DFT results

With r2SCAN, we obtain for O_i in a supercell of amorphous Ta2O5 between TiN(001) electrode slabs (in the electrode, 2.2 Å from interface 1, 8.6×10¹³ cm⁻²) (remark: one site in one model; the defect moves or rebonds away from this site) a d_min of the O atom (bond to Ti) of 2.15 Å and a Bader charge on O of -1.43 e.

With LC-ωPBE-D3(BJ)/SMD//B3LYP-D4 with no outer waters, we obtain for the aqueous conversion of [MoO2(O2)(H2O)2] (roughly trigonal prismatic, singlet, ligand bound by 2 O) to [MoO(O2)(OH)2(H2O)2] (pentagonal bipyramidal, singlet, ligand bound by 2 O) (balanced by liquid water; ligand, in any protonation state: peroxide) (remark: not checked against measurements) a standard Gibbs free energy change at 25 °C of 15.3 kJ/mol.

Calculations on a gain peak (mostly the symmetric C-H stretch of CH3 bonded to Si) in the infrared difference spectrum (after less before, reacting groups only, field normal to the surface, 20 cm-1 line width) of the step N-H* + SiMe3(NMe2) → N-SiMe2(NMe2)* + CH4 on β-Si3N4(0001) with 6.0 NH2/nm² and 6.0 NH/nm² (cell area 1.5 nm²) with r2SCAN+rVV10 (remark: such values missed their lab check in r2SCAN+rVV10; the product may have lower forms) yield a harm. freq. of 3003 cm-1.

With PBEsol + a wind-force scattering model, we obtain for the exchange of a host Si atom with a neighboring Si vacancy in niobium disilicide (No. 180) (hop length 2.56 Å, hop vector (0.32, 0.16, 0.33) in units of the lattice vectors a, b, c) (remark: the same calculation in r2SCAN missed its lab check; its sign is often wrong in transition metals) an electron-wind coefficient K = Z*_wind ρ for current along the jump (negative for a push along the electron flow) of -82 μΩ-cm.

Calculations on the band of the symmetric Si-Cl stretch of Cl bonded to Si (mixed with the skeletal bend at SiH bonded to two Cl and O; one mode per cell) at the reacting site before the step O-SiHCl2* + H2O → O-SiHCl(OH)* + HCl (earlier: SiHCl3 binds at O-H and loses Cl as HCl) on a-SiO2 with 4.1 surface OH sites per nm² (cell area 1.5 nm²) with r2SCAN+rVV10 (remark: one small patch, and a learned potential made the glass) yield a mean length of the bonds involved in the stretch of 2.051 Å and a longitudinal interatomic force constant (Cartesian IFC) of the bond of 14.2 eV/Å².

With r2SCAN, we obtain for substitutional hydrogen on an oxygen site, H_O, in amorphous indium tin zinc oxide (In:Sn:Zn = 3:1:2) (average over sites) (remark: a learned potential made the glass; not checked against measurements; in r2SCAN it would probably ionise first at some sites) a lowest single-hop barrier from metal-bound H to hydroxyl, charge state +1 of 1.09 eV and a minimum one-step diffusion barrier for H hopping between metal neighbors in the +1 charge state of 1.45 eV.

With r2SCAN+rVV10, we obtain for a free-standing (010) slab of monoclinic (P21/c) Hf0.5Zr0.5O2 with 6 cation layers (alternating Hf/Zr planes, optimized in-plane lattice constants, areas from the as-cut cell, no adsorbates) (remark: not checked against measurements) an average cation Bader charge in cation layer 1 (counted from the surface with the higher vacuum level) of 2.61 e, an average cation Bader charge in cation layer 2 (counted from the surface with the higher vacuum level) of 2.65 e, an average cation Bader charge in cation layer 3 (counted from the surface with the higher vacuum level) of 2.66 e, an average cation Bader charge in cation layer 4 (counted from the surface with the higher vacuum level) of 2.66 e, an average cation Bader charge in cation layer 5 (counted from the surface with the higher vacuum level) of 2.65 e and an average cation Bader charge in cation layer 6 (counted from the surface with the higher vacuum level) of 2.61 e.

Calculations on a Si atom (bonded to 3 O at 1.62 to 1.65 Å and 1 N at 1.69 Å; 0.1 Å into the amorphous Si3N4 from the interface) in a stack of bilayer of a-Al2O3 on top of a-Si3N4 with HSE06 (remark: one small model of the interface) yield an IAO-derived net atomic charge q(Si) in the ground state of 1.73 e.

Calculations on an In atom (neighbours O at 2.10, 2.13, 2.15, 2.17 and 2.44 Å; nearest metal Zn at 2.90 Å; 2.28 Å from the defect) at an O vacancy (charge +2; the missing O was bonded to 4 In; nearest metals In at 2.3 Å, In at 2.4 Å, In at 2.5 Å, In at 2.6 Å and In at 3.6 Å) in amorphous In-Ga-Zn oxide (In:Ga:Zn = 3:1:1) with r2SCAN ΔSCF (remark: not checked against measurements; a learned potential made the glass; without the cell's charged background, about 0.2 eV higher per unit of positive charge) yield a XPS chemical shift ΔEb of the In 3d level relative to its mean in the defect-free film of 0.79 eV.

With rev-vdW-DF2, we obtain for CH2C adsorbed on Si/Ti-terminated Ti5Si3(0001) (remark: this method missed its lab check; the program warned about an electronic state) a ΔE_form (ref. CH4(g) and H2(g)) of 1.27 eV.

With r2SCAN on r2SCAN+rVV10 geometries, we obtain for a C atom (bonded to 3 C and Ru; one of 2 alike) of intact adsorbed Ru(EtCp)2 on bare a-InGaZnO4 (coverage = 0.86/nm2) (remark: one small patch, and a learned potential made the glass; a bond of the surface opens) a Bader charge on C in the ground state of -0.05 e, a q_Bader(C) with the core hole (hole charge included) of -1.20 e, a core-hole-induced increase in the adsorbate's Bader electron count (overestimates CT) of 0.15 and a spread of the C 1s initial-state shifts across like atoms (highest minus lowest) of 0.06 eV.

With r2SCAN-D4//ωB97X-D3(BJ), we obtain for the appearance of O⁺ from gaseous ZrO2 under electron impact (co-products: ZrO + 2 e⁻) (remark: not checked against measurements; a ground state's spin is unsure) a thermochemical threshold at 0 K of 20.31 eV.

Calculations on the gas-phase formation of SiCl(OCH3)3 and SiH2ClOCH3 from Si(OCH3)4 and SiH2Cl2 via ligand exchange with r2SCAN-D4//ωB97X-D3(BJ) (remark: not checked against measurements; part of the path wasn't followed, so the barrier may be higher) yield a 298 K activation enthalpy for the singlet channel measured from the separated-reactant asymptote of 84.1 kJ/mol.

With detailed balance with unit sticking on optB88-vdW//rev-vdW-DF2, we obtain for CH2CHOH adsorbed on Mo(110) (remark: the same calculation in rev-vdW-DF2 missed its lab check on binding energies) a log10 of the rate constant for desorption in s⁻¹ at 200 °C of -0.8, a log10 of the rate constant for desorption in s⁻¹ at 300 °C of 2.4 and a log10 of the rate constant for desorption in s⁻¹ at 400 °C of 4.7.

Calculations on an La atom inserted into amorphous Ga2O3 (averaged over the lowest-energy site in each cell) with r2SCAN (remark: not checked against measurements; a learned potential made the glass; a charge between them is left out, as it didn't stay on the guest) yield an E(+3/+1) - E_VBM of 2.15 eV.

Calculations on an adlayer of NH on Si-terminated PtSi(011) (axes b < a < c) (1.58 nm² cell) with rev-vdW-DF2 (remark: not checked against measurements; the surface itself rearranges; at best metastable in rev-vdW-DF2; lies above a mixture of thinner and denser layers in rev-vdW-DF2; may be far too high, as forms that rebuild the surface were set aside) yield an average formation energy per adsorbed species at 12.7 per square nanometre, relative to NH3 and H2 in the gas phase of 0.46 eV.

Calculations on dissociative ionization of gaseous CuS by electron impact to form Cu⁺ + S + 2 e⁻ with ωB97M-V//ωB97X-D3(BJ) (remark: not checked against measurements) yield a thermochemical threshold at 0 K of 10.66 eV.

Calculations on a free pair of neutral lanthanum and thallium atoms (most stable electronic state found within the spin-unrestricted approach) with scalar-relativistic r2SCAN (remark: spin-contaminated, so the true ground state's may differ) yield a twice the total spin projection (2S_z) at 1 Å of 0.00.

Calculations on bis(cyclopentadienyl)dimethylhafnium adsorbed on clean TiN(100) (1.16 nm² supercell) with r2SCAN+rVV10 yield a Δμ per cell on adsorption (positive for positive end outward) of 0.50 e Å, a ΔΦ of -0.78 eV, a zero-point vibrational energy correction to E_ads of 0.03 eV and a molar entropy of adsorption (harmonic) at 250 °C and 1 bar of -196 J/(mol K).

Calculations on NS(g) + e⁻ → N(g) + S⁻(g) with PBE0-D3(BJ)//ωB97X-D3(BJ) (remark: not checked against measurements) yield a thermochemical threshold at 0 K of 2.74 eV.

With rev-vdW-DF2, we obtain for N(CH3)2* dissociation into CH3NCH2* + H* on ScSi(010) (Sc/Si termination, c < a < b setting) (remark: this method missed its lab check) a transition-state energy relative to the adsorbed reactant of 0.97 eV.

With r2SCAN+rVV10//rev-vdW-DF2, we obtain for the reaction Ir(EtCp)(cod)* → Ir(cod)* + (EtCp)* on Ir(111) precovered with 3.7 NH per nm² (1.61 nm² cell, cod: 1,5-cyclooctadiene) (remark: the same calculation in rev-vdW-DF2 missed its lab check on clean surfaces' barriers; the search may have missed a lower arrangement of the layer; the saddle is mainly another motion than the bond's breaking; it binds differently on the clean surface; the clean surface's value is doubtful) a TS energy shift, covered minus clean surface, gas-referenced of 0.73 eV.

Calculations on the gas-phase reaction Hf(NMe2)3(NSi2H6) → Hf(NMe2)3 + NSi2H6 (NSi2H6: disilylamido) with a collision-limit estimate on ωB97M(2)//PBE0-D3(BJ) (remark: not checked against measurements) yield a common logarithm of an upper bound on the high-pressure-limit rate constant in s⁻¹ at 200 °C of -35.5, a common logarithm of an upper bound on the high-pressure-limit rate constant in s⁻¹ at 300 °C of -25.9 and a common logarithm of an upper bound on the high-pressure-limit rate constant in s⁻¹ at 400 °C of -19.1.

Calculations on a Sn atom occupying an As lattice site in arsenic(III) selenide (No. 12) (4i Wyckoff site, 6 Se neighbours, mean distance 2.68 Å) with HSE06 yield a nearest-neighbour Sn–Se distance, charge state +1 of 2.63 Å, a tin displacement from the lattice site in the +1 charge state of 0.04 Å, a nearest-neighbour Sn–Se distance, charge state -1 of 2.81 Å and a tin displacement from the lattice site in the -1 charge state of 0.13 Å.